Computed values

1. Au6Pd12Sb (space group R-3): r2SCAN meta-GGA number of electrons in occupied 4d states per Pd atom 9.4, mean energy of the filled palladium 4d states measured from the Fermi level -2.27 eV, number of electrons in occupied 5d states per Au atom 9.7, mean energy of the filled gold 5d states measured from the Fermi level -4.03 eV, number of electrons in occupied 5s states per Sb atom 1.5, mean energy of the filled antimony 5s states measured from the Fermi level -10.40 eV
2. MgAg2K3F9 (space group P4/mmm): r2SCAN meta-GGA number of electrons in occupied 3p states per K atom 6.0, mean energy of the filled potassium 3p states measured from the Fermi level -12.23 eV, number of electrons in occupied 4d states per Ag atom 9.3, mean energy of the filled silver 4d states measured from the Fermi level -2.95 eV, number of electrons in occupied 2p states per F atom 5.7, mean energy of the filled fluorine 2p states measured from the Fermi level -3.78 eV
3. RhGeO4 (space group Cmmm): r2SCAN meta-GGA number of electrons in occupied 4d states per Rh atom 7.0, mean energy of the filled rhodium 4d states measured from the Fermi level -3.30 eV, number of electrons in occupied 4s states per Ge atom 0.6, mean energy of the filled germanium 4s states measured from the Fermi level -9.00 eV, number of electrons in occupied 4p states per Ge atom 0.9, mean energy of the filled germanium 4p states measured from the Fermi level -5.99 eV
4. TiFeCu6Se8 (space group P-42m): r2SCAN meta-GGA number of electrons in occupied 4p states per Se atom 4.7, mean energy of the filled selenium 4p states measured from the Fermi level -3.13 eV
5. C8H10N8O4Zn2 (space group C2/c): r²SCAN+rVV10 number of electrons in occupied 3d states per Zn atom 9.9, barycentre of the filled part of the Zn 3d band referenced to the valence band edge Ev -5.19 eV, number of electrons in occupied 2p states per C atom 2.2, barycentre of the filled part of the C 2p band referenced to the valence band edge Ev -5.65 eV, number of electrons in occupied 2p states per O atom 4.7, barycentre of the filled part of the O 2p band referenced to the valence band edge Ev -3.53 eV
6. K3Ce3PuSe8 (space group R-3m): r²SCAN+rVV10 number of electrons in occupied 5f states per Pu atom 5.1, mean energy of the filled plutonium 5f states measured from the Fermi level -1.25 eV, number of electrons in occupied 4p states per Se atom 4.7, mean energy of the filled selenium 4p states measured from the Fermi level -2.28 eV
7. GaCaSrGe (space group Amm2): r2SCAN meta-GGA number of electrons in occupied 4p states per Ge atom 3.7, mean energy of the filled germanium 4p states measured from the Fermi level -1.78 eV
8. CsYCdI6 (space group P312): r²SCAN+rVV10 number of electrons in occupied 5p states per Cs atom 6.0, barycentre of the filled part of the Cs 5p band referenced to the valence band edge Ev -7.21 eV, number of electrons in occupied 4d states per Y atom 1.7, number of electrons in occupied 4d states per Cd atom 10, barycentre of the filled part of the Cd 4d band referenced to the valence band edge Ev -7.49 eV, number of electrons in occupied 5p states per I atom 5.5
9. BiSrSb2 (space group P4/mmm): r²SCAN+rVV10 number of electrons in occupied 5p states per Sb atom 3.6, mean energy of the filled antimony 5p states measured from the Fermi level -2.53 eV
10. C5H5Br3GaN (space group P21/c): r²SCAN+rVV10 number of electrons in occupied 4p states per Ga atom 1.0, barycentre of the filled part of the Ga 4p band referenced to the valence band edge Ev -2.31 eV, number of electrons in occupied 2p states per C atom 2.8, barycentre of the filled part of the C 2p band referenced to the valence band edge Ev -4.42 eV, number of electrons in occupied 4p states per Br atom 5.4, barycentre of the filled part of the Br 4p band referenced to the valence band edge Ev -0.93 eV
11. C32H36FeN4 (space group P-1): r²SCAN+rVV10 number of electrons in occupied 2p states per N atom 3.6, barycentre of the filled part of the N 2p band referenced to the valence band edge Ev -5.46 eV, number of electrons in occupied 1s states per H atom 0.7, barycentre of the filled part of the H 1s band referenced to the valence band edge Ev -6.33 eV, number of electrons in occupied 3d states per Fe atom 6.4, barycentre of the filled part of the Fe 3d band referenced to the valence band edge Ev -1.65 eV
12. CoScSb (space group F-43m): r2SCAN meta-GGA number of electrons in occupied 3d states per Sc atom 1.9, mean energy of the filled scandium 3d states measured from the Fermi level -1.83 eV, number of electrons in occupied 3d states per Co atom 8.0, mean energy of the filled cobalt 3d states measured from the Fermi level -1.49 eV, number of electrons in occupied 5s states per Sb atom 1.6, mean energy of the filled antimony 5s states measured from the Fermi level -9.89 eV
13. ZnCo2Sc2 (space group C2/c): r2SCAN meta-GGA number of electrons in occupied 3d states per Sc atom 2.0, mean energy of the filled scandium 3d states measured from the Fermi level -1.84 eV, number of electrons in occupied 3d states per Co atom 8.0, mean energy of the filled cobalt 3d states measured from the Fermi level -1.71 eV, number of electrons in occupied 3d states per Zn atom 9.9, mean energy of the filled zinc 3d states measured from the Fermi level -7.19 eV
14. In2Cu5Mn (space group P4/mmm): r2SCAN meta-GGA number of electrons in occupied 5p states per In atom 3.0, mean energy of the filled indium 5p states measured from the Fermi level -3.58 eV
15. Zn11PdSr (space group C2/m): r2SCAN meta-GGA number of electrons in occupied 4d states per Pd atom 9.6, mean energy of the filled palladium 4d states measured from the Fermi level -3.52 eV, number of electrons in occupied 3d states per Zn atom 10, mean energy of the filled zinc 3d states measured from the Fermi level -7.62 eV
16. AlZnGd (space group P63/mmc): r2SCAN meta-GGA number of electrons in occupied 5d states per Gd atom 2.5, mean energy of the filled gadolinium 5d states measured from the Fermi level -2.08 eV, number of electrons in occupied 4f states per Gd atom 7.0, mean energy of the filled gadolinium 4f states measured from the Fermi level -5.28 eV, number of electrons in occupied 3d states per Zn atom 9.9, mean energy of the filled zinc 3d states measured from the Fermi level -7.34 eV